DFT results

crystal	symmetry	case	method	remark	result
In2Ga6As5Sb3	P3m1	Ge substituting for Sb (next to 1 Ga and 3 In), 1 in 9	DFT (r2SCAN)	-	calculated gap between filled and empty levels 0.000 eV
Hf4S5Se3	P3m1	Nb substituting for Hf (site 2 of 4), 1 in 12	r2SCAN+D3(BJ)	-	calculated gap between filled and empty levels 0.000 eV
eulytine (bismuth orthosilicate)	-	vanadium atom occupying a Bi lattice site, 1 in 8	hybrid DFT (HSE06)	-	calculated gap between filled and empty levels 3.256 eV; net spin moment of the cell 2 μB; largest spin moment on one atom 1.862 μB
BrI5PbTh	Cc	Ta atom occupying a Th lattice site, 1 in 4	DFT (PBEsol)	-	calculated gap between filled and empty levels 0.040 eV
6H-zinc sulfide	-	Pt atom occupying a Zn lattice site (site 1 of 3), 16.7% Pt	DFT (r2SCAN)	-	calculated gap between filled and empty levels 0.000 eV
In8P6AsSb	Pm	-	mBEEF	-	calculated gap between filled and empty levels 0.164 eV
AsGa6P3Sb2	P3m1	neutral missing Ga atom (site 1 of 6), 36-atom cell	hybrid DFT (HSE06)	-	calculated gap between filled and empty levels 0.000 eV
As3In8PSb4	Pmm2	-	optPBE-vdW	-	calculated gap between filled and empty levels 0.000 eV
CoMnSnTi	F-43m	Fe atom occupying a Mn lattice site, 1 in 8	hybrid DFT (HSE06)	doubtful: the moment doesn't fit the electron count, so bands are partly filled on this k-mesh	calculated gap between filled and empty levels 0.000 eV; net spin moment of the cell 33.25 μB; largest spin moment on one atom 3.857 μB
Fe4OF7	Imm2	-	DFT (PBEsol)	-	calculated gap between filled and empty levels 0.000 eV
Cu2GeHgS3Te	Cm	P atom occupying a Te lattice site, 1 in 4	hybrid DFT (HSE06)	doubtful: a missing or small moment may come from starting with too little spin, or none	calculated gap between filled and empty levels 0.000 eV
ordered GaP0.75As0.25	P2221	neutral missing P atom (site 1 of 3), 32-atom cell	DFT (PBEsol)	-	calculated gap between filled and empty levels 0.000 eV
In2S3 (indium sulfide)	Cm	neutral missing In atom, 35-atom cell	DD-PBE0	-	calculated gap between filled and empty levels 1.353 eV; net spin moment of the cell 1 μB; largest spin moment on one atom 0.325 μB
Ru7SSi8	P1	middle pair	hybrid DFT (HSE06)	-	calculated gap between filled and empty levels 0.000 eV
perovskite GaO3Y	-	Ti atom occupying an Y lattice site, 1 in 8	r2SCAN+rVV10	-	calculated gap between filled and empty levels 0.933 eV
HgS (mercury sulfide)	P42/mnm	-	r2SCAN+D4	-	calculated gap between filled and empty levels 0.000 eV